Simulation summary

According to transition-state theory on r²SCAN+rVV10, one Ar atom in low-density amorphous SiO$_{2}$ (remark: not checked against measurements; the glass is a bond-switching model; uncertain by an order of magnitude or more; a real film may be far more permeable; in some cells the top is approximate, as no saddle converged) has a log10 of the permeation coefficient in mol/(m·s·Pa) (low-pressure limit, 25 °C, median of 5 cells) of -14.2, a log10 of the permeation coefficient in mol/(m·s·Pa) (low-pressure limit, 200 °C, median of 5 cells) of -14.0, a log10 of the permeation coefficient in mol/(m·s·Pa) (low-pressure limit, 400 °C, median of 5 cells) of -13.9 and a log10 of the permeation coefficient in mol/(m·s·Pa) (low-pressure limit, 900 °C, median of 5 cells) of -13.8.

At the transition-state theory on r²SCAN+rVV10 level, one Ar atom in a-Si:H with C_H = 10 at.% (simulation cell: H$_{12}$Si$_{108}$) (passing through the 11-membered silicon ring at one cell's bottleneck, centered 0.77 Å from the nearest atom of the glass before gas insertion, closest approach Ar to H 2.27 Å) (remark: not checked against measurements; a learned potential made the glass; uncertain by an order of magnitude or more; a real film may be far more permeable) shows a cell-specific log10 permeability (mol/(m s Pa), dilute gas, T = 25 °C) of -65.5, a cell-specific log10 permeability (mol/(m s Pa), dilute gas, T = 200 °C) of -46.6 and a cell-specific log10 permeability (mol/(m s Pa), dilute gas, T = 400 °C) of -37.0.

According to transition-state theory on r²SCAN+rVV10, one NO molecule in P-doped silica glass (PSG, atomic P/Si = 1/8, Si$_{32}$P$_{4}$O$_{74}$ supercell) (single-cell bottleneck in a ring containing 9 silicon, 1 phosphorus and 10 oxygen atoms, center-to-nearest-atom distance 2.25 Å in the pristine glass, closest approach 2.37 Å between N and O) (remark: not checked against measurements; the glass is a bond-switching model; the search can miss sites where the gas takes an electron or reacts; uncertain by an order of magnitude or more; a real film may be far more permeable) has a cell-specific log10 permeability (mol/(m s Pa), dilute gas, T = 25 °C) of -24.7, a cell-specific log10 permeability (mol/(m s Pa), dilute gas, T = 200 °C) of -21.4, a cell-specific log10 permeability (mol/(m s Pa), dilute gas, T = 400 °C) of -19.7 and a cell-specific log10 permeability (mol/(m s Pa), dilute gas, T = 900 °C) of -17.8.

According to transition-state theory on r²SCAN+rVV10, one Ar atom in a-C:H with 36 at.% H (modeled as C$_{96}$H$_{54}$) (passing through the 27-membered carbon ring at one cell's bottleneck, centered 1.47 Å from the nearest atom of the glass before gas insertion, closest approach Ar to H 2.23 Å) (remark: not checked against measurements; the glass is a bond-switching model; uncertain by an order of magnitude or more; a real film may be far more permeable) has a cell-specific log10 permeability (mol/(m s Pa), dilute gas, T = 25 °C) of -49.2, a cell-specific log10 permeability (mol/(m s Pa), dilute gas, T = 200 °C) of -36.2 and a cell-specific log10 permeability (mol/(m s Pa), dilute gas, T = 400 °C) of -29.5.

At the transition-state theory on r²SCAN+rVV10 level, one N2 molecule in Si$_{42}$C$_{10}$O$_{64}$ model of amorphous silicon oxycarbide containing 9 at.% carbon and no hydrogen (remark: not checked against measurements; the glass is a bond-switching model; for the intact gas, which may also react with the glass; uncertain by an order of magnitude or more; a real film may be far more permeable; in some cells the top is approximate, as no saddle converged) shows a log10 of the permeation coefficient in mol/(m·s·Pa) (low-pressure limit, 25 °C, median of 5 cells) of -26.3, a log10 of the permeation coefficient in mol/(m·s·Pa) (low-pressure limit, 200 °C, median of 5 cells) of -22.1, a log10 of the permeation coefficient in mol/(m·s·Pa) (low-pressure limit, 400 °C, median of 5 cells) of -19.9 and a log10 of the permeation coefficient in mol/(m·s·Pa) (low-pressure limit, 900 °C, median of 5 cells) of -17.6.

At the transition-state theory on r²SCAN+rVV10 level, one Cl2 molecule in organosilicate glass (SiCOH) with CH3/Si = 2/3 (Si$_{27}$C$_{18}$O$_{45}$H$_{54}$ model) (at the bottleneck of one simulation cell, centered 1.96 Å from the nearest atom of the unperturbed glass, shortest guest–host contact Cl···H 2.62 Å) (remark: not checked against measurements; the glass is a bond-switching model; for the intact gas, which may also react with the glass; a lower path may be missing; uncertain by an order of magnitude or more; a real film may be far more permeable) shows a cell-specific log10 permeability (mol/(m s Pa), dilute gas, T = 200 °C) of -17.1 and a cell-specific log10 permeability (mol/(m s Pa), dilute gas, T = 400 °C) of -16.5.

According to transition-state theory on r²SCAN+rVV10, one H2 molecule in Al$_{3}$O$_{3}$N with an amorphous structure (diffusion bottleneck of a single cell, in an Al4O4 ring, centered 1.89 Å from the closest atom of the guest-free glass, closest contact d(H–O) = 1.96 Å) (remark: not checked against measurements; a learned potential made the glass; bonds of the glass change; for the intact gas, which may also react with the glass; uncertain by an order of magnitude or more; a real film may be far more permeable) has a cell-specific log10 permeability (mol/(m s Pa), dilute gas, T = 25 °C) of -57.9, a cell-specific log10 permeability (mol/(m s Pa), dilute gas, T = 200 °C) of -41.6 and a cell-specific log10 permeability (mol/(m s Pa), dilute gas, T = 400 °C) of -33.4.

According to transition-state theory on PBE0-D3(BJ) on r²SCAN+rVV10 geometries, one CO2 molecule in organosilicate glass (SiCOH) with one methyl group to each Si (modelled as Si22C22O33H66) (remark: not checked against measurements; the glass is a bond-switching model; uncertain by an order of magnitude or more; a real film may be far more permeable; in some cells a lower path may be missing, or one of the path's saddles is unconfirmed, so the barrier may be too low, or the gas only turns or shifts at the saddle) has a log10 of the permeation coefficient in mol/(m·s·Pa) (low-pressure limit, 25 °C, median of 5 cells) of -17.3, a log10 of the permeation coefficient in mol/(m·s·Pa) (low-pressure limit, 200 °C, median of 5 cells) of -16.3 and a log10 of the permeation coefficient in mol/(m·s·Pa) (low-pressure limit, 400 °C, median of 5 cells) of -15.8.